Computed values

Compound  Space group  System  Functional  Result
Si₂GeSn  P3m1, #156  neutral missing silicon atom (next to 1 Si and 3 Sn), 36-atom cell  PBEsol  density of states within about 0.4 eV of the Fermi level 0.175 states/eV per atom
Hf₅TiCr₂N₈  I4/mmm, #139  -  PBEsol  density of states within about 0.4 eV of the Fermi level 0.371 states/eV per atom; spin polarisation near the Fermi level 8.98 %; largest spin moment on one atom 2.500 μB; energy of mixing from Ti3CrN4 and Hf3CrN4 in the P4/mmm structure 9.738 meV/atom